Neutral V_Zn (site 1 of 2) in ordered Mg₀.₄Zn₀.₆Te [I-4m2, no. 119] (30-site supercell) was studied in r2SCAN, where its average outward displacement of the defect's nearest neighbors equals -0.093 Å and its largest displacement of a host atom equals 0.135 Å.
Within PET-OMAD-S (machine-learned potential), GaAl2PAs2 [Immm] (remark: without LO-TO splitting) is found to have a highest optical phonon frequency at Γ of 288 cm⁻¹.